Simulation summary

| formula | case | method | remark | orders of magnitude in uptake-rate ratio, NiSi(010) over SiO2, at 150 °C |
|---|---|---|---|---|
| bare NiSi(010), in the setting Pnma, whose b is the shortest axis versus amorphous SiO2 with 4.1 OH per nm² | initial uptake of tricarbonyl(trimethylenemethane)ruthenium with no inhibitor, partial pressure of the precursor: 10 Pa | transition-state theory on optB88-vdW//r2SCAN+rVV10 (no better than guessing on published processes) | r2SCAN+rVV10 missed its lab check on sticking probabilities; first steps on ideal surfaces, not a film's selectivity; one patch of a glass that a learned potential made; the reference surface relaxed to a lower form; the slab has a lower form; this approach missed its lab check on selectivity; uptake on NiSi(010) may be too high | 4.6 |